Calculations on a hafnium-on-scandium substitution in ordered Sc0.125Al0.875N (Cm, No. 8) (ordered phase of the alloy, optimal growth conditions for incorporation, chemical potentials of -3.52 eV (Hf) and -3.33 eV (Sc) relative to their elemental references) with r2SCAN with HSE06 band edges (remark: the host itself is unstable; the chemical potentials are unsure; not checked against measurements) yield an energy of formation for net charge +1 with the electron chemical potential at the VBM of -2.37 eV, an energy of formation for net charge -1 with the electron chemical potential at the VBM of 8.13 eV, an energy of formation for net charge -2 with the electron chemical potential at the VBM of 14.05 eV and a formation energy (EF = Eg/2) of 0.31 eV.
With HSE06 on r2SCAN geometries, we obtain for a Ga atom (bonded to 4 O; 3.11 Å from the defect) at interstitial H (charge -1; as H on metal; nearest metals Ga at 1.7 Å, In at 2.0 Å, Ga at 3.1 Å, Ga at 3.2 Å and Ga at 3.2 Å) in amorphous In-Ga oxide (In:Ga = 1:5) (remark: such values missed their lab check; a learned potential made the glass; usually not the lowest form at this charge; includes a lasting rearrangement of the glass) a ⁷¹Ga quadrupole coupling constant (C_Q) of 19.7 MHz.
Calculations on NbP (I41md, No. 109) with RPBE//rev-vdW-DF2 (remark: not checked against measurements) yield an E_form (from solid Nb and black phosphorus) of -1.01 eV/atom.
With ωB97M-V//ωB97X-D3(BJ), we obtain for an intermediate complex in the ligand exchange NbBr5 + Al(C2H5)3 → Nb(C2H5)Br4 + Al(C2H5)2Br in the gas phase (spin singlet, original and newly formed bonds coexisting) (remark: not checked against measurements) a ΔH(298 K) relative to separated reactants of -75.1 kJ mol⁻¹.
Calculations on one He atom in amorphous AlN (at one cell's bottleneck, in a ring of 4 Al and 4 N atoms, centred 1.69 Å from the nearest atom of the undisturbed glass, closest contact He to Al 1.82 Å) with r2SCAN+rVV10 (remark: a learned potential made the glass) yield a jump distance of 4.6 Å, a net displacement of the most displaced host atom in the barrier-crossing event of 0.3 Å, a diffusion barrier of that individual hop from its less stable site, with coarser settings of 0.78 eV and a barrier height of that single hop above the lower of its two minima, at coarser numerical settings of 1.21 eV.
With HSE06 (relaxed in HSE06), we obtain for interstitial oxygen in amorphous indium gallium zinc oxide (In:Ga:Zn = 1:3:6) (site that forms a peroxide in charge state 0, with one O bonded to Ga at 1.92 Å and Zn at 2.23 Å and the other to Ga at 1.92 and 1.94 Å) (remark: a learned potential made the glass; not checked against measurements, and a related check on crystals missed; the RPA puts such levels lower in energy; one site in one model) a (0/−2) transition level below the conduction band of 1.27 eV.
Calculations on the fragmentation of gaseous CF3CF2CHF2 into CHF2CF2 and CF3⁻ upon electron capture (parent molecule: 1,1,1,2,2,3,3-heptafluoropropane) with r2SCAN-D4//ωB97X-D3(BJ) (remark: not checked against measurements) yield a thermodynamic energy threshold E_thr at 0 K of 2.13 eV.
Calculations on the reaction C6H11O* + H* → C6H12O at a full inhibitor layer of 3-hexyne (bound by hexyne + H* → C6H11*; 3.0 per nm²) on monoclinic ZrO2(-111), hydroxylated (4.5 bridging OH per nm²) (lateral cell area: 1.33 nm²) with transition-state theory on ωB97M-V//r2SCAN+rVV10 (remark: r2SCAN+rVV10 missed its lab check on layers' densities and losses) yield an Arrhenius Ea,fwd at 250 °C of 1.28 eV, a log10(kf/s⁻¹) at 250 °C of 1.1, a log10 of the rate constant of the reverse reaction in s⁻¹ at 250 °C of 11.8, a −kB d ln k_des/d(1/T) of the gaseous product at 250 °C of 1.30 eV and a base-10 logarithm of the product desorption rate constant in s⁻¹ at 250 °C of 6.0.
Calculations on Ca on Ge's site in diamond-cubic Ge (Fd-3m) with r2SCAN yield a QTAIM charge of the Ca atom with the defect in the 0 charge state of 1.35 e and a QTAIM charge of the Ca atom with the defect in the -2 charge state of 1.35 e.
With optB88-vdW//rev-vdW-DF2, we obtain for the elementary step cyclo[C(CC)CCC(CH)CHCH]* → cyclo[C(C)CCC(CC)CHCH]* + H* on the Ru(10-15) surface (remark: not checked against measurements) a reaction energy E_rxn, non-interacting separate adsorbates of 0.22 eV.
Calculations on a defect pair of a phosphorus-on-silicon substitution and a fluorine-on-oxygen substitution in alpha-quartz SiO2 (P3221, No. 154) (charge 0, atom: O with 1 P at 1.60 Å and 1 Si at 1.61 Å, 1.5 Å from the defect) with r2SCAN ΔSCF (remark: such values missed their lab check) yield an O 1s core-level shift (CLS) referenced to the ideal bulk crystal of -0.11 eV, an initial-state component of the oxygen 1s XPS chemical shift, referenced to the defect-free host of 0.19 eV and a final-state contribution to the O 1s core-level shift relative to the perfect crystal of -0.30 eV.
With HSE06, we obtain for F on O's site next to F on O's site in monoclinic HfO2 (P21/c) (charge -1, spin 1/2, on the O site with 3 Hf at a mean 2.08 Å and the O site with 3 Hf at a mean 2.08 Å, about C1 symmetry) a spin population summed over all F atoms of 0.03 electrons, a spin population summed over all Hf atoms of 0.66 electrons and a spin population summed over all O atoms of 0.31 electrons.
With LAK on r2SCAN geometries, we obtain for an O atom (neighbours Zn at 1.98 Å (which has 4 O), In at 2.11 Å (6 O), In at 2.13 Å (4 O), Zn at 2.26 Å (5 O); 2.56 Å from the defect) at an O vacancy (charge +1; the missing O was bonded to 4 In; nearest metals In at 1.9 Å, In at 2.0 Å, In at 2.5 Å, Zn at 2.9 Å and In at 3.0 Å) in a-InZnO (In:Zn = 1:2) (remark: a learned potential made the glass; it may ionize in a larger cell; this form is never the stable one in HSE06) a local s spin magnetization inside the PAW sphere of 0.008 electrons and a p component of the local spin magnetization in the PAW sphere of 0.062 electrons.
Calculations on the electron-induced ion-pair dissociation of gaseous W(CO)4(PH3) into CO⁺ and W(CO)3(PH3)⁻ with B2GP-PLYP-D3(BJ)//ωB97X-D3(BJ) (remark: not checked against measurements) yield a thermodynamic energy threshold E_thr at 0 K of 14.53 eV.
Calculations on HCl-mediated Al–N bond scission in the AlN model cluster Al(OH)2(H2O)-NHAl(OH)2(H2O) in water (3 extra explicit H2O, [preassociated etchant] = 1 M, via initial coordination of the entering group to the metal) with ωB97M-V/C-PCM//B3LYP-D4 (remark: this method missed its lab check; the metal has fewer neighbors than in many solids, so may react far more easily than its film; the metal may hold too few waters; ωB97M-V's barriers on metals are below measured ones; forms with a further bridge, which can be much lower, were left out) yield a Gibbs energy of activation at 25 °C taken as the largest increase from the reactants or any preceding minimum of 42.3 kJ mol⁻¹ and a decadic logarithm of the Eyring–Polanyi rate per bond in s⁻¹ at 25 °C with the pre-formed etchant complex at 1 mol dm⁻³ of 5.4.
Calculations on a defect pair of a vacancy on the silicon sublattice and a phosphorus-on-germanium substitution in zinc-blende Si0.5Ge0.5 (F-43m, No. 216) (ordered alloy, lowest-energy configuration for each charge state) with HSE06 (remark: not checked against measurements) yield a ΔE^f (q = +1, EF = Ev, hydrostatic, ΔV/V0 = -1.5%) of -124 meV, a ΔE^f (q = +1, EF = Ev, hydrostatic, ΔV/V0 = +1.5%) of 97 meV and an E_form(ε = +1%) − E_form(ε = 0), uniaxial σ ∥ [110], q = +1, EF = EV, lowest-energy orientation of 13 meV.